First-principles data

DFT-r2SCAN predicts that Ag5Zn2Al5 (C2/m) has a colour parameter L* of 91, a CIE a* of 0.00, a b* value of 0.00 and a CIELAB chroma C* of 0.00.
DFT-r2SCAN gives FePd4Au (Pmmm) a μ_0M_s of 0.55 T and a spin polarization P at the Fermi energy of -49 %.
r²SCAN + SOC gives NH4Sb(PO4)F·H2O (P-1) a spin-orbit-induced spin splitting in the valence band of 0.00 meV, a VB spin-splitting coefficient α of 0.00 eV Å, a conduction-band spin splitting Δc of 0.00 meV and a spin-splitting strength α in the conduction band of 0.00 eV Å.
DFT-r2SCAN predicts that Pt7CuBi2Sb2 (I4/mmm) has a density of states at the Fermi level with spin-orbit coupling of 0.60 per eV per atom.
r²SCAN+rVV10 gives GaH2(BH4) (C2/c) a ∂Eg/∂p of -153 meV/GPa, a theoretical band gap volume deformation potential of 1.35 eV, a theoretical hydrostatic deformation potential of the lowest direct gap (dE/d ln V) of 1.23 eV and a bulk modulus of 8.8 GPa.
DFT-HSE06 gives K5SiO4(OH) (C2/m) a theoretical E_gap of 4.8 eV.
r²SCAN+U predicts that RaMnF6 (R-3m) has an E_form of -3.3 eV/atom.
r²SCAN+rVV10 gives Al4(P2S6)3 (C2) an electron effective mass at 4° from the a axis of 0.46 m₀, a conduction-band effective mass along b of 0.58 m₀ and an electron effective mass at 4° from c* of 6.9 m₀.